- RuCoSi [No. 189], nickel incorporated on the silicon sublattice (Ni(Si)) (next to 3 Co, 6 Ru and 2 Si), 1 in 9: DFT-PBEsol lattice parameter a 6.746 angstrom, unit cell dimension c 2.718 angstrom, avg. dopant–NN distance (11 neighbors) 2.458 angstrom, change in average atomic volume -0.770 %
- Zr8S12Te3Se, sheet: DFT-HSE06 calculated electronic band gap 0.5 eV
- In₂Ga₂PAs₃(010) slab [No. 8], 10.3 Å film: PW91 CBM depth below vacuum 4.0 eV
- Sc2TaNbN4 [P-6m2]: PET-OMat-S (machine-learned potential) atomic volume 11 A^3/atom
- chalcopyrite copper aluminium disulphide(110) slab [No. 122], 5.7 Å film: PW91+U calculated electronic band gap 1.5 eV [observed: bulk CuAlS2 (chalcopyrite, I-42d): band gap 3.5 eV (direct)]
- K2SbNbO6 [Pmm2], Sr substituting for K, 1 in 8: PET-OMAD-S (machine-learned potential) substitutional energy -2.9 eV
- SiGe₅N₈ [No. 6], neutral germanium vacancy (V(Ge)) (site 4 of 5), 42-atom cell, from the pure elements: optB86b-vdW (remark: doubtful: it includes the strain energy of another functional's geometry) energy of formation 8.8 eV
- Hf2S3Se [Cm], sheet, 1 layer: r²SCAN+D3(BJ) formation energy from the elements -1.7 eV per atom
- TaNbN₂ [No. 7]: DFT-PBE formation energy from the elements -1.1 eV per atom
- silicon(IV) oxide, (001) film, about 9 Å thick, with Se for the outermost O: DFT (LDA) VBM depth below vacuum 6.7 eV
- Nb₄C₂PS [No. 187], boron incorporated on the carbon sublattice (B(C)), under +2.4% of biaxial strain in the (0001) plane, 1 in 8: RPBE N(E) within ~0.4 eV of E_F 0.383 states/eV per atom
- BaCd₂CTe(112̄0) slab [No. 156], 8.8 Å film: DFT-PBE VBM depth below vacuum 3.9 eV
- SiGeO₄(110) slab [No. 109], 8.6 Å film: DFT-PBE CBM depth below vacuum 5.7 eV
- ScAlN₂ [No. 8], neutral scandium vacancy (V(Sc)) (site 2 of 3), 36-atom cell: DFT-PBEsol (remark: doubtful) net spin magnetization integrated over the cell 0.080 Bohr magnetons, highest spin magnetic moment among all atomic sites 0.011 Bohr magnetons
- Li₂NbBiO₆ [No. 148], zirconium incorporated on the niobium sublattice (Zr(Nb)), 1 in 4: DFT-PBEsol net spin magnetization integrated over the cell 0.960 Bohr magnetons, highest spin magnetic moment among all atomic sites 0.056 Bohr magnetons
- WMoS4 [P-3m1], Nb substituting for W, 1 in 6: rVV10 lattice parameter a 3.231 angstrom, unit cell dimension c 24.76 angstrom, avg. dopant–NN distance (6 neighbors) 2.476 angstrom, change in average atomic volume 0.443 %
- WMoS₃Se [No. 8], sheet, 1 layer: rev-vdW-DF2 hole effective mass (harmonic mean over directions) 0.530 m₀
- LaPt₃Ga₂ [No. 191]: optB88-vdW N(E) within ~0.4 eV of E_F 0.437 states/eV per atom
- TiGeSi [F222], (110) surface, 6.3 Å film: DFT-PBEsol work function Φ 4.7 eV
- HfTi2N3 [Immm], (001) surface, 13.9 Å film: DFT-PBE average nearest-neighbor distance ⟨d_NN⟩ 2.120 angstrom, geometric slab thickness excluding atomic radii 12.30 angstrom, minimum atomic pair distance r_min 2.028 angstrom
- Si3Ge3N8 [Pm], neutral Si vacancy (site 1 of 3), 28-atom cell: HSE06+D3(BJ) calculated widest band gap in the vicinity of the Fermi level 1.823 eV, calculated energy gap between occupied and unoccupied states 1.074 eV, net spin magnetization integrated over the cell 4 Bohr magnetons, highest spin magnetic moment among all atomic sites 0.700 Bohr magnetons
- lithium bismuthate(112̄0) slab [No. 167], 5.5 Å film: DFT-PBE calculated minimum direct energy gap 0.420 eV [observed: bulk LiBiO3 (Pccn): optical gap 1.8 eV (diffuse reflectance)]
- hexagonal-diamond germanium(101̄0) slab, 3.5 Å film, hydrogen-capped: DFT-PBE CBM depth below vacuum 3.3 eV
- Y₂Sc₂InN₅ [No. 12]: PET-OMat-S+D3(BJ) (machine-learned potential) (remark: without LO-TO splitting) highest phonon wavenumber at q = 0 (without LO–TO splitting) 589 cm^-1
- monoclinic caustic soda(010) slab [No. 11], 8.4 Å film: DFT-r2SCAN VBM depth below vacuum 4.5 eV
- CrAlB₃(010) slab [No. 8], 4.4 Å film: DFT (LDA) (remark: doubtful: it includes the strain energy of another functional's geometry) surface energy σ 2.8 J/m²
- Cd₂SnSe₃ [No. 164]: DFT-PBEsol (remark: doubtful) N(E) within ~0.4 eV of E_F 0.097 states/eV per atom
- SnHfS₃ [No. 62]: PET-MAD-S 1.6 (machine-learned potential) formation energy from the elements -1.3 eV per atom
- Mg₄OF₆ [No. 137]: DFT-PBEsol CBM effective mass 0.47 m₀
- rock salt scandium monoantimonide(001) slab, 11.8 Å film: RPBE (remark: doubtful: it includes the strain energy of another functional's geometry) surface energy σ 0.4 J/m²
- CdZnS₂ [No. 156]: DFT-PBEsol lattice parameter a 3.937 angstrom, unit cell dimension c 13.06 angstrom, density ρ 4.581 g/cm^3, average nearest-neighbor distance ⟨d_NN⟩ 2.389 angstrom, minimum atomic pair distance r_min 2.314 angstrom
- wolframite-type indium orthotantalate(001) slab, 10.3 Å film: BLYP CBM depth below vacuum 3.7 eV